{"formula": "the gas-phase reaction SiHCl3 → SiCl2 + HCl", "xc": "rev-vdW-DF2//PBE0-D3(BJ)", "remark": "the same calculation in ωB97M-V missed its lab check on main-group barriers", "activation enthalpy at 298 K (one step) [kJ/mol]": 239.4}
{"formula": "perfect crystal of bcc Mo", "case": "pulled normal to (112) at 0 K with the lateral lattice held and no shear, in its smallest cell, which allows no slip, tension positive", "xc": "RPBE", "normal stress (at 18% strain) [GPa]": 35.2, "normal stress (at 21% strain) [GPa]": 36.9, "normal stress (at 24% strain) [GPa]": 38.1, "normal stress (at 27% strain) [GPa]": 39.0, "normal stress (at 30% strain) [GPa]": 39.5, "normal stress (at 33% strain) [GPa]": 39.7}
{"formula": "Y substituting for Hf paired with an O vacancy at the 180° domain wall on (100) in polar orthorhombic (Pca2₁) HfO2", "case": "with the tetragonal pattern kept and the polar layers in register, charge +1, defect at (0.5, 0, 0.5) and (0.25, -0.25, 0.75) of the non-polar parent's cell, 3-fold O site, one defect per 51 Å² of wall, wall moving with oxygen staying in its cation tetrahedron", "xc": "PBEsol on r²SCAN+rVV10 geometries", "remark": "not checked against measurements; depends on the cell's width", "barrier for the same area of wall without the defect [eV]": 0.321}
{"formula": "an adatom of Ti on free-standing monolayer 1T-PtSe2", "xc": "r²SCAN+rVV10", "remark": "such values missed their lab check", "transition level above valence band (+2/+1) [eV]": -0.47, "transition level below conduction band (+2/+1) [eV]": 2.04, "transition level relative to the vacuum level (+2/+1) [eV]": -6.42}